Calculated properties

Crystal; Symmetry; Case; Theory; Remark; Result
La2SbBi; R-3m; -; PBE; doubtful: it includes the strain energy of another functional's geometry; formation energy -1.17 eV/atom
CdMg3O4; P-43m; -; PBE+D3(BJ); -; electron effective mass 0.29 m_e
GaInSc2N4; I4/mmm; -; MACE-MPA-0 (machine-learned potential); -; formation energy -0.86 eV/atom
CsBiMo2O8 (cesium bismuth double molybdate); P-3m1; -; LDA; -; formation energy -2.20 eV/atom
W; Im-3m; Ni substituting for W, 1 in 32; r²SCAN; -; density of states within about 0.4 eV of the Fermi level 0.484 states/eV per atom
chalcopyrite silver selenogallate(110); I-42d; 8.4 Å slab; HSE06@PBE; -; electron affinity 3.98 eV
NiCoSi4; C2/m; -; PBEsol; -; volume 12.6 Å³/atom
PtSeTe(11-20); P3m1; 7.8 Å slab; PBE; -; surface energy 0.77 J/m2